Simulation summary

- SiGe:Al (F-43m, N_Al = 7.3×10²⁰ cm⁻³, 3.12% of Si sites), ordered alloy phase, periodic dopants in the neutral charge state, undoped r2SCAN lattice vectors, spin-orbit effects omitted: LAK on r2SCAN geometries (remark: not checked against measurements) E_VBM − E_F 0.274 eV, depth of the Fermi level below the CBM 1.331 eV
- InP (space group F-43m) doped with Mg to 1.2×10²¹ cm⁻³ (6.25% substitution of In), without spin-orbit coupling, r2SCAN+rVV10 cell size and shape kept as before doping, periodically spaced neutral dopants: TASK on r2SCAN geometries (remark: not checked against measurements) E_VBM − E_F 0.263 eV, depth of the Fermi level below the CBM 2.202 eV